Simulation summary

CoLaScO4 [I4mm] by PBEsol => enthalpy of formation -2.6 eV/atom